{"compound": "Bi3InIr4O14", "space_group": "R-3m", "system": "(20-25) surface", "method": "DFT (r2SCAN)", "surface energy γ [J m⁻²]": 1.40}
{"compound": "monoclinic In3BiTe", "space_group": "P21/m", "method": "r²SCAN+rVV10", "ΔH_f [eV per atom]": -0.11}
{"compound": "orthorhombic Ca(BrO3)2", "space_group": "Fdd2", "method": "DFT (r2SCAN)", "ΔH_f [eV per atom]": -0.69, "measured": "Ca(BrO3)2 (phase not stated): formation enthalpy = -163.9 kcal/mol (298 K)"}
{"compound": "tetragonal Mn18Be8AlSi27 (110)", "space_group": "P4mm", "system": "NSP calculation", "method": "DFT (r2SCAN)", "work function φ [eV]": 4.49}